CdZnCl₄ in P2/m by GW (G0W0@PBE) -> calculated band-gap energy 5.65 eV
SiO₂ in Fddd, (001)-plane biaxial strain: +0.5% by r²SCAN -> harmonic mean of the directional hole effective masses 2.395 m_0
MgZnO₂ in P3m1, P3m1 ordering, 17% unlike pairs by revPBE (remark: doubtful: it includes the strain energy of another functional's geometry) -> formation energy -1.88 eV atom⁻¹
Hf2Zr2SnO10 in R-3m by DFT-LDA (remark: doubtful: it includes the strain energy of another functional's geometry) -> formation energy -3.60 eV atom⁻¹